DFT results

trigonal AgPuF6 (silver plutonium fluoride) (space group P-31c) by r2SCAN => E above hull 57 meV per atom, cohesive energy 4.30 eV/atom, density 5.35 g/cm³, formation enthalpy with spin-orbit coupling -2.919 eV/atom
orthorhombic NdGaO3 by r2SCAN => electron effective mass along [100] 0.40 m0, electron effective mass along b 0.52 m0, effective mass of electrons along the crystallographic c axis 0.56 m0
monoclinic ScZr2Ti3N6 (scandium zirconium titanium nitride) (space group C2/m) by r2SCAN => 3d orbital population per Sc atom (occupied states) 1.6, normalized first moment of the occupied Sc 3d projected density of states about EF -4.25 eV, 4d orbital population per Zr atom (occupied states) 2.4, normalized first moment of the occupied Zr 4d projected density of states about EF -4.55 eV, 3d orbital population per Ti atom (occupied states) 2.4, normalized first moment of the occupied Ti 3d projected density of states about EF -3.79 eV
NbPd14In (space group P4/mmm) by r2SCAN => 5p orbital population per In atom (occupied states) 2.0, normalized first moment of the occupied In 5p projected density of states about EF -3.87 eV
rhombohedral Sb8S9 (space group R-3m) by HSE06 => calculated Eg (with SOC) 0.00 eV
tetragonal Ca-Co-Sn compound CaCo4Sn6 (space group I-42m) by r2SCAN => abs(CQ) for Co 30.8 MHz, maximum cobalt nuclear quadrupole resonance (NQR) frequency 6.55 MHz
monoclinic BiRuO4 (bismuth ruthenium oxide) (space group C2/c) by r2SCAN => electron density-of-states effective mass 1.4 m0, conduction band effective density of states Nc at 300 K 4.3e+19 cm⁻³, CB1–CB2 separation within the CBM spin channel 0.50 eV, hole effective mass mp* 0.51 m0, mdh* 0.62 m0, NV (300 K) 1.2e+19 cm⁻³
Ag5CuS3 (space group C2/m) by r2SCAN => principal component of the electric field gradient at the copper site 7.65 ×10²¹ V/m², quadrupole asymmetry parameter for copper 0.03, abs(CQ) for Cu 40.7 MHz, maximum copper nuclear quadrupole resonance (NQR) frequency 20.4 MHz